Computed values

monoclinic (P21/c) ZrO2 where Al and Si occupy 6.25% and 3.12% of the cation sites and compensating vacancies occupy 1.56% of the O sites, stress-free, one quasi-random Zr29Al2SiO63 cell by r²SCAN → average clamped static dielectric constant 19.2, smallest principal component of the clamped static dielectric tensor 16.6, median principal value of the static relative permittivity tensor, constant strain 19.1, largest eigenvalue of the static dielectric tensor at fixed strain 21.8
HfO2, tetragonal, S.G. P42/nmc, cation sites 6.25% In and 6.25% Ta, stress-free, one quasi-random Hf28In2Ta2O64 cell by r²SCAN (remark: the same calculation in r2SCAN+rVV10 missed its lab check; the tetragonal cell is distorted, and is tetragonal only on average) → average clamped static dielectric constant 62.0, smallest principal component of the clamped static dielectric tensor 18.1, median principal value of the static relative permittivity tensor, constant strain 64.2, largest eigenvalue of the static dielectric tensor at fixed strain 103.7
P42/nmc-phase HfO2 whose cation sites are 3.12% Ba and whose O sites are 1.56% vacant, the vacancies compensating the dopant, clamped to the polar phase's (111) plane at +1% biaxial strain, in its own lowest orientation, one quasi-random Hf31BaO63 cell by r²SCAN+rVV10 (remark: this method missed its lab check; the tetragonal cell is distorted, and is tetragonal only on average) → average clamped static dielectric constant 31.4, static ε_zz at fixed strain, z along the film normal and the fourfold axis at about 55° to z 26.3, smallest principal component of the clamped static dielectric tensor 25.8, median principal value of the static relative permittivity tensor, constant strain 28.3, largest eigenvalue of the static dielectric tensor at fixed strain 40.1
Ce-doped polar orthorhombic HfO2 (Pca2₁) with Ce on 6.25% of cation sites, (001) film at -3% biaxial strain, one quasi-random Hf30Ce2O64 cell by r²SCAN+rVV10 (remark: not checked against measurements) → average clamped static dielectric constant 20.3, through-thickness static dielectric constant at fixed strain 22.0, average high-frequency dielectric constant ε_∞ 4.90, long-axis (a) static dielectric constant, strain-clamped 17.9, ε_22^S (static) 21.0, κ along the polar axis c (static, fixed strain) 22.0
perovskite SrTiO3 with 1 Nb for Ti and 1 N for O in 8 formula units, lowest arrangement found, stress-free, space group P1, pseudocubic axes a ≤ b ≤ c, single domain at 0 K and fixed strain by GGA-PBEsol (remark: the same calculation in r2SCAN+rVV10 missed its lab check; a very soft mode makes the permittivity uncertain along one axis; the cell is polar, so this may be a frozen ferroelectric's response; omits the quantum motion that keeps real SrTiO3 non-polar) → average static permittivity ⟨ε_s⟩ 163, ε_s along a 246, static dielectric constant along b 159, static relative permittivity along the c axis 82.8
tetragonal (P42/nmc) ZrO2 with Ta on 12.5% of the cation sites and compensating vacancies on 3.12% of the cation sites, stress-free, one quasi-random Zr27Ta4O64 cell by r²SCAN (remark: the same calculation in r2SCAN+rVV10 missed its lab check; the tetragonal cell is distorted, and is tetragonal only on average) → average clamped static dielectric constant 41.1, smallest principal component of the clamped static dielectric tensor 22.8, median principal value of the static relative permittivity tensor, constant strain 43.3, largest eigenvalue of the static dielectric tensor at fixed strain 57.1
anatase-type TiO2 with Ti-site co-doping by 2 In and 1 Mo per 8 formula units, lowest arrangement found, stress-free, space group P1, the ideal anatase cell's axes a ≤ b, single domain at 0 K and fixed strain by r²SCAN+rVV10 with PBEsol's Born charges and ε∞ (remark: this method missed its lab check; the cell is polar, so this may be a frozen ferroelectric's response) → average static permittivity ⟨ε_s⟩ 40.5, ε_s along a 33.9, static dielectric constant along b 67.6, static relative permittivity along the c axis 19.8
tetragonal (P42/nmc) ZrO2 with Y on 6.25% of the cation sites, Sc on 6.25% of the cation sites and compensating vacancies on 3.12% of the O sites, stress-free, one quasi-random Zr28Y2Sc2O62 cell by GGA-PBEsol (remark: the same calculation in r2SCAN+rVV10 missed its lab check) → average clamped static dielectric constant 36.6, smallest principal component of the clamped static dielectric tensor 27.9, median principal value of the static relative permittivity tensor, constant strain 34.7, largest eigenvalue of the static dielectric tensor at fixed strain 47.2
anatase-phase TiO2/SiO2 superlattice with (001) interfaces, 3 and 1 cation planes in turn, stress-free, space group C2, the ideal anatase cell's axes a ≤ b, single domain at 0 K and fixed strain by GGA-PBEsol (remark: the same calculation in r2SCAN+rVV10 missed its lab check) → average static permittivity ⟨ε_s⟩ 20.0, static dielectric constant perpendicular to the layers 15.1, ε_s along a 22.4, static dielectric constant along b 22.4, static relative permittivity along the c axis 15.2
HfO2 (polar orthorhombic Pca2₁) doped with Gd on 6.25% of the cation sublattice and charge-balanced by vacancies on 1.56% of O sites, (001) film at -1% biaxial strain, one quasi-random Hf30Gd2O63 cell by DFT-LDA (remark: not checked against measurements) → average clamped static dielectric constant 20.8, through-thickness static dielectric constant at fixed strain 21.8, average high-frequency dielectric constant ε_∞ 5.11, long-axis (a) static dielectric constant, strain-clamped 18.4, ε_22^S (static) 22.1, κ along the polar axis c (static, fixed strain) 21.8
P42/nmc-phase ZrO2 whose cation sites are 12.5% In and whose O sites are 3.12% vacant, the vacancies compensating the dopant, stress-free, one quasi-random Zr28In4O62 cell by GGA-PBEsol (remark: the same calculation in r2SCAN+rVV10 missed its lab check) → average clamped static dielectric constant 48.1, smallest principal component of the clamped static dielectric tensor 22.0, median principal value of the static relative permittivity tensor, constant strain 53.9, largest eigenvalue of the static dielectric tensor at fixed strain 68.4
monoclinic (P21/c) ZrO2 with La on 6.25% of the cation sites, Al on 6.25% of the cation sites and compensating vacancies on 3.12% of the O sites, stress-free, one quasi-random Zr28La2Al2O62 cell by DFT-LDA → average clamped static dielectric constant 19.9, smallest principal component of the clamped static dielectric tensor 17.2, median principal value of the static relative permittivity tensor, constant strain 20.4, largest eigenvalue of the static dielectric tensor at fixed strain 22.2
Ce-doped polar orthorhombic ZrO2 (Pca2₁) with Ce on 9.38% of cation sites, stress-free, one quasi-random Zr29Ce3O64 cell by GGA-PBEsol → average clamped static dielectric constant 28.8, long-axis (a) static dielectric constant, strain-clamped 24.2, ε_22^S (static) 30.6, κ along the polar axis c (static, fixed strain) 31.6
monoclinic (P21/c) ZrO2 where Al and Ga occupy 3.12% and 3.12% of the cation sites and compensating vacancies occupy 1.56% of the O sites, stress-free, one quasi-random Zr30AlGaO63 cell by r²SCAN → average clamped static dielectric constant 19.6, smallest principal component of the clamped static dielectric tensor 16.5, median principal value of the static relative permittivity tensor, constant strain 20.2, largest eigenvalue of the static dielectric tensor at fixed strain 22.0
polar orthorhombic (Pca21) Hf0.5Zr0.5O2 with Yb on 12.5% of the cation sites and compensating vacancies on 3.12% of the O sites, stress-free, one quasi-random Hf14Zr14Yb4O62 cell by HSE → average clamped static dielectric constant 23.9, long-axis (a) static dielectric constant, strain-clamped 19.9, ε_22^S (static) 23.7, κ along the polar axis c (static, fixed strain) 28.2
P42/nmc-phase Hf0.5Zr0.5O2 whose cation sites are 6.25% Mg and whose O sites are 3.12% vacant, the vacancies compensating the dopant, stress-free, one quasi-random Hf15Zr15Mg2O62 cell by r²SCAN (remark: the same calculation in r2SCAN+rVV10 missed its lab check; the tetragonal cell is distorted, and is tetragonal only on average) → average clamped static dielectric constant 30.8, smallest principal component of the clamped static dielectric tensor 20.4, median principal value of the static relative permittivity tensor, constant strain 32.0, largest eigenvalue of the static dielectric tensor at fixed strain 40.1